{"formula": "trigonal SnC", "sg": "No. 156", "case": "+0.8% (0001) biaxial strain", "xc": "LDA", "computed band gap Eg [eV]": 0.8}
{"formula": "SrSiTeO6", "sg": "P-6c2", "xc": "MACE-MPA-0 (machine-learned potential)", "remark": "without LO-TO splitting", "ω_max(Γ) [cm-1]": 754}
{"formula": "hexagonal W4SiC2P", "sg": "No. 187", "case": "constrained to the Nb4SiC2P lattice", "xc": "BEEF-vdW", "N(E) within ~0.2 eV of EF [states/eV per atom]": 0.563}
{"formula": "CaSnSeO6", "sg": "P312", "xc": "SOGGA11", "remark": "doubtful: it includes the strain energy of another functional's geometry", "ΔEf [eV atom⁻¹]": -1.3}